{"formula": "Ca₂MnWO₆ (calcium manganese tungsten oxide)", "sg": "P2₁/c", "xc": "r²SCAN+U", "percentage lattice strain Δa/a at 1% volume dilatation": 0.35, "percent change in lattice parameter b per 1% change in volume": 0.29, "Δc/c (%) per 1% ΔV/V": 0.38}
{"formula": "Sr₂LaBiO₆ (strontium lanthanum bismuth oxide)", "sg": "P2₁/c", "xc": "r²SCAN", "percentage lattice strain Δa/a at 1% volume dilatation": 0.34, "percent change in lattice parameter b per 1% change in volume": 0.28, "Δc/c (%) per 1% ΔV/V": 0.35}
{"formula": "Zn₃Se₂S", "sg": "Cc", "xc": "r²SCAN", "percentage lattice strain Δa/a at 1% volume dilatation": 0.33, "percent change in lattice parameter b per 1% change in volume": 0.34, "Δc/c (%) per 1% ΔV/V": 0.33}
{"formula": "MnGeOSe", "sg": "P4/nmm", "xc": "r²SCAN+rVV10", "percentage lattice strain Δa/a at 1% volume dilatation": 0.38, "Δc/c (%) per 1% ΔV/V": 0.24}
{"formula": "Ba3Fe3NbSi2O14", "sg": "P321", "xc": "r²SCAN+U", "percentage lattice strain Δa/a at 1% volume dilatation": 0.39, "Δc/c (%) per 1% ΔV/V": 0.22}
{"formula": "BaCu3O4", "sg": "Cmmm", "xc": "r²SCAN", "percentage lattice strain Δa/a at 1% volume dilatation": 0.09, "percent change in lattice parameter b per 1% change in volume": 0.09, "Δc/c (%) per 1% ΔV/V": 0.82}
{"formula": "2H-molybdenum sulfide selenide", "xc": "r²SCAN+rVV10", "percentage lattice strain Δa/a at 1% volume dilatation": 0.13, "Δc/c (%) per 1% ΔV/V": 0.75}
{"formula": "orthorhombic zirconium(IV) nitride", "xc": "r²SCAN", "percentage lattice strain Δa/a at 1% volume dilatation": 0.60, "percent change in lattice parameter b per 1% change in volume": 0.21, "Δc/c (%) per 1% ΔV/V": 0.19}
{"formula": "LaIr2O6", "sg": "P-31m", "xc": "r²SCAN", "percentage lattice strain Δa/a at 1% volume dilatation": 0.18, "Δc/c (%) per 1% ΔV/V": 0.65}
{"formula": "BaIn2Te2Se2", "sg": "Cccm", "xc": "r²SCAN+rVV10", "percentage lattice strain Δa/a at 1% volume dilatation": 0.19, "percent change in lattice parameter b per 1% change in volume": 0.42, "Δc/c (%) per 1% ΔV/V": 0.39}
{"formula": "FeOCl-type zirconium nitride iodide", "xc": "r²SCAN+rVV10", "percentage lattice strain Δa/a at 1% volume dilatation": 0.09, "percent change in lattice parameter b per 1% change in volume": 0.10, "Δc/c (%) per 1% ΔV/V": 0.81}
{"formula": "Sc₃Al₃C₂O₅", "sg": "P6₃/mmc", "xc": "r²SCAN", "percentage lattice strain Δa/a at 1% volume dilatation": 0.33, "Δc/c (%) per 1% ΔV/V": 0.34}